DFT results

compound	space group	case	functional	result
Sn2Si7C	P1	+1.2% biaxial strain in the (001) plane	GFN1-xTB (tight binding)	volume 21 Å³/atom
MnSnCl6	R3	+1% biaxial strain in the (0001) plane	rev-vdW-DF2	strain normal to the (0001) plane -0.413 %